| Compound | Space group | System | Method | Ionization energy [eV] |
|---|---|---|---|---|
| LaYO3 (lanthanum yttrium oxide) | P21/m, No. 11 | (010)-oriented surface, t_film = 3.7 Å | LDA | 4.88 |